Computed values

[r²SCAN with a full core hole] amorphous In-Ga-Zn oxide (In:Ga:Zn = 3:2:1), O atom (neighbours Zn at 1.90 Å (which has 4 O), In at 2.08 Å (5 O), In at 2.10 Å (6 O)), defect-free, quenched sample 6, 1 eV broadening, energy scale calibrated to ZnO's measured peak (remark: such values missed their lab check; a learned potential made the glass): onset energy of the oxygen K-edge NEXAFS spectrum at the 0.25 Mb level = 531.06 eV, centre of gravity of the oxygen K-edge X-ray absorption spectrum over 528–548 eV = 538.49 eV, X-ray absorption peak energy E_p (O K edge, 1st of 2 peaks) = 532.5 eV, absorption peak position E_peak at the O K edge (peak 2 of 2) = 539.8 eV
[rev-vdW-DF2] the reaction NH3* → NH2* + H* on Ir(211) precovered with 1.6 (MeCp) per nm², 1.82 nm² cell (remark: this method missed its lab check on clean surfaces' barriers; any barrier to entering the layer is left out): transition-state energy relative to the gas-phase reactant = -0.24 eV
[ωB97X-D3(BJ)] reactant-side complex (gas-phase ligand exchange, AlH(CH3)Cl + BH3 → AlH2Cl + BH2CH3), singlet: B–C separation for the bond created by the reaction = 3.50 Å, MBO of the B–C bond that forms in the reaction = 0.00
[HISS] one F atom replacing one O atom in amorphous In-Ga-Zn oxide (In:Ga:Zn atomic ratio 3:1:2), at an O site originally bonded to In at 2.10 Å, In at 2.18 Å, In at 2.21 Å, In at 2.27 Å (remark: a learned potential made the glass; not checked against measurements; one site in one model): Fermi level, counted upwards from the conduction band minimum, at which the ion takes two electrons and parts into a neutral O vacancy and a distant ion (charge +1) = 0.48 eV
[PBEsol ΔSCF on r²SCAN+rVV10 geometries] AlN(0001), with OH on three in four of the top Al atoms and H2O on the rest, C atom (bonded to 3 H and N; one of 8 alike) of intact adsorbed Hf(NMe2)4, coverage 1.00 per nm² (remark: its lab check passed, but had no case like this; the slab has an unscreened polarization field; the surface is metastable, as it has a lower form; the slab's own field lowers the top's lines by roughly 0.55 eV against the substrate's; at best metastable, as a reacted form is lower): C 1s BE (vs. E_vac of the adsorbate-free surface, one-point calibration to experiment) = 290.24 eV
[RPBE//r²SCAN+rVV10] hydroxylated bixbyite In2O3(111), OH_br density = 3.4 nm⁻² (br = bridging), reaction O-H* + InMe2Cl → O-InMeCl* + CH4 (first ligand exchange), 1.78 nm² cell (remark: not checked against measurements): energy of adsorption before reaction, with negative values for bound states = -0.56 eV, reaction energy from separated reactants to separated products = -1.41 eV, pre-desorption reaction energy, from separated reactants to adsorbed products = -1.33 eV, energy of desorption of the gaseous product = -0.07 eV
[r2SCAN meta-GGA] Cl on O's site in a stack of amorphous HfO2 between TiN(001) electrodes, 8.5 Å from the electrode's outer plane at interface 1, in the amorphous HfO2, at a site bonded to 3 Hf, 8.6×10¹³ per cm² (remark: one site in one model; includes a wider rearrangement of the stack; not checked against measurements): E_form (E_F = electrode Fermi level, μ referenced to molecular Cl2 and O2) = 4.77 eV
[ωB97M-V/SMD//B3LYP-D4] the aqueous oxidation of the Si-Si bond of Si(OH)3-Si(SiH3)3 (a cluster model of silicon) by peracetic acid, 3 further explicit waters, etchant at 1 mol/L, multistep oxidation (remark: this method missed its lab check): E_el(product complex) − E_el(separated reactants) = -570.6 kJ mol⁻¹
[DD-PBE0 on HSE06 geometries] 4H-silicon carbide, magnesium at the silicon position paired with scandium at the silicon position (MgSi–ScSi), 4H polytype, charge 0, spin 3/2, on the hexagonal site of Si and the quasi-cubic site of Si, about Cs symmetry, nucleus: Sc with 4 C at 2.10 to 2.15 Å, part of the defect, 2.1 Å from the atom with the most spin (remark: the ground state is unsure): ∫(ρ↑ − ρ↓) dV over the atom's Voronoi cell = 0.070 electrons
[transition-state theory on r²SCAN+rVV10 with PBEsol's prefactor] isolated Fe adatom at the A step of stepped Hf(0001) (square microfacet) (remark: this method missed its lab check on barriers; functionals disagree on its spin; the slab's magnetism may be an artefact; the prefactor is assumed, and may be tenfold off): push-out rate per path for descending the step at 25 °C = 260 s⁻¹, push-out rate per path for descending the step at 100 °C = 33000 s⁻¹, push-out rate per path for descending the step at 250 °C = 8.2e+06 s⁻¹, push-out rate per path for descending the step at 400 °C = 1.8e+08 s⁻¹
[r²SCAN+rVV10] polar orthorhombic (Pca21) HfO2 with Y on 3.12% of the cation sites and F on 1.56% of the anion sites, stress-free, one quasi-random Hf31YO63F cell, single domain, axis 1 the long one and 3 along the polarization as counted from fluorite (remark: not checked against measurements): stiffness matrix element C11 = 404 GPa, stiffness matrix element C22 = 413 GPa, stiffness matrix element C33 = 401 GPa, stiffness matrix element C23 = 134 GPa, stiffness matrix element C13 = 119 GPa, stiffness matrix element C12 = 156 GPa
[RPBE//r²SCAN+rVV10] (100)-oriented β-ZrF4 surface, ligand transfer F* + HBr → Br* + HF, which hands Br to a top Zr atom (originally bonded to 6 F), 1.54 nm² cell (remark: not checked against measurements): E(most strongly bound state found) − E(separated reactants) = 0.27 eV, energy change from the most tightly bound state found to the separated products = 0.16 eV
[r²SCAN on HSE06 geometries] monoclinic ZrO2 (P21/c), Ru on Zr's site, charge -3, spin 1/2, about C1 symmetry, nucleus: O with 1 Ru at 1.98 Å and 2 Zr at 1.98 to 2.08 Å, 1.98 Å from the atom with the most spin (remark: this charge is never the stable one): ¹⁷O nuclear quadrupole coupling e²Qq/h = -2.14 MHz, ∫(ρ↑ − ρ↓) dV over the atom's Voronoi cell = 0.064 electrons
[transition-state theory on r²SCAN+rVV10] amorphous Si3N4 surface terminated with 4.3 NH2 and 4.3 NH per nm², etch step (*N)2SiF2 + HCl(g) → (*N)SiClF2 + *NH (HCl breaking the Si-N back bond; once the site has reacted with 1 HF), at the Si that starts bonded to F at 1.59, F at 1.61, N at 1.73 and N at 1.75 Å, whose 1.73 Å bond breaks, 1.16 nm² cell (remark: this method missed its lab check on barriers; a higher saddle may lie on the way; a proton is already shared or passed in the adsorbed state; its edge-sharing tetrahedra may be unusually reactive; one patch of a glass that a learned potential made; one site of one small amorphous model; the surface is metastable, as it has a lower form): log10 of the elementary-step rate constant in s⁻¹ from the adsorbed state at T = 25 °C = -18.7, log10 of the elementary-step rate constant in s⁻¹ from the adsorbed state at T = 250 °C = -5.5, log10 of the elementary-step rate constant in s⁻¹ from the adsorbed state at T = 600 °C = 1.6
[HISS] Al dangling bond (backed by three N) with added NH2 near the interface of Si3N4 on the polar faces of Al0.25Ga0.75N, 0.7 Å into the Al0.25Ga0.75N from interface 1, the metal face, (0001), of Al0.25Ga0.75N against Si3N4 (remark: one site in one model; the site was built around H, so may be tight; a lower structure may be missing; its depth differs with its charge; not checked against measurements): E_pass with N2 and H2 molecules, E_F at midgap of Al0.25Ga0.75N, negative means exothermic = -0.99 eV, reaction energy for defect + NH3 → passivated defect + 1/2 H2 (negative if exothermic), Fermi level at midgap of Al0.25Ga0.75N = 0.24 eV
[HSE06 on r²SCAN+rVV10 geometries] wurtzite GaN co-doped with Sr (4.17% of cation sites) and Zr (4.17% of cation sites), stress-free, one quasi-random Ga44Sr2Zr2N48 cell, uniform polarization reversal through the layered hexagonal structure (remark: not checked against measurements): energy barrier to polarisation reversal, ΔE_b = 429.9 meV per formula unit
[HSE06 hybrid DFT] ZrSiO4 (I41/amd), vacancy of O, net spin 0 μB at charge +2 and 1 μB at charge +1 (remark: one charge is never the lowest (negative U)): trap level E_t − E_v (2+/+) = 3.73 eV, trap depth E_c − E_t (2+/+) = 2.73 eV
[r²SCAN on HSE06 geometries] rutile GeO2 (P42/mnm), Co on Ge's site, charge 0, spin 1/2, about D2h symmetry, nucleus: Co with 6 O at 1.87 Å, part of the defect and with the most spin (remark: transition-metal guests' couplings missed their lab check; the orbital term is left out, and may be large; in a test radical the isotropic part was over 25% off the all-electron value): isotropic hyperfine coupling constant of ⁵⁹Co = -105 MHz, ⁵⁹Co anisotropic HFCC T (A_∥ = a_iso + 2T) = -111 MHz
[DD-r²SCAN] theta-alumina, vacancy on the oxygen sublattice (VO), on the O site with 3 Al neighbours at a mean 1.79 Å, net spin 0 μB at charge 0 and 1 μB at charge -1 (remark: such values missed their lab check): emission linewidth at 0 K for hole capture by the -1 charge state = 0.73 eV
[BEEF-vdW on rev-vdW-DF2 geometries] bare TiN(100), ordered monolayer of the alkyne C20H38 (R-C≡CH → RCC* + ½ H2, R = octadecyl) (remark: not checked against measurements; a small difference, which magnifies errors): differential reaction energy per molecule from 3.20 to 3.74 molecules/nm² (negative = favorable) = -1.7 eV, differential reaction energy per molecule from 3.74 to 4.48 molecules/nm² (negative = favorable) = -2.6 eV
[LC-ωPBE-D3(BJ)/SMD//B3LYP-D4] wet etching of the Si-N bond in Si(OH)2-NH of the ring cluster Si(OH)2NH(SiH2NH) (silicon nitride model) by HF and H3O⁺, 3 further explicit waters, etchant at 1 mol/L, its parts already together, associative path (remark: this method missed its lab check): Gibbs free energy of the reactant complex relative to the separated reactants at 25 °C = -12.8 kJ mol⁻¹
[r2SCAN meta-GGA] O vacancy with added H near the Si4O5N2/Si(001) interface, 1.5 Å into the amorphous Si4O5N2 from interface 1 (remark: one site in one model; the passivant doesn't stay bonded at the defect; not checked against measurements): energy required to remove H as a free atom with E_F at the top of the Si valence band = 2.29 eV, binding energy E_b with respect to a free H atom (E_F at Si mid-gap, E_b > 0 if bound) = 1.91 eV, E_bind (isolated H atom reference, E_F = E_CBM(Si), > 0 if bound) = 2.13 eV
[r²SCAN+rVV10] ferroelectric Pca2_1 Hf0.5Zr0.5O2(001) film sandwiched between Ta-terminated TaN(111) electrodes under short-circuit conditions, 8 cation planes thick, ordered alloy, rock-salt TaN strained to fit the film, abrupt single-domain model, polarization counted from cubic fluorite, polarized from bottom to top, with one O moved from the film's outermost layer into the electrode at the top interface, one per 79 Å², neutral cell, planes counted from the interface that the polarization points away from (remark: not checked against measurements; an electrode reconstructed; the defect may be spread over several sites): DOS(E_F) of cation plane 1 = 0.28 per eV per cation, DOS(E_F) of cation plane 2 = 0.014 per eV per cation, DOS(E_F) of cation plane 3 = 0.0014 per eV per cation, DOS(E_F) of cation plane 5 = 6.3e-05 per eV per cation
[LAK on r²SCAN geometries] non-crystalline In-Zn oxide of metal composition In:Zn = 1:5, Zn atom (bonded to 4 O at 1.93 to 2.07 Å), defect-free, quenched sample 5 (remark: such values missed their lab check; a learned potential made the glass): ⁶⁷Zn NQCC (C_Q) = -19.9 MHz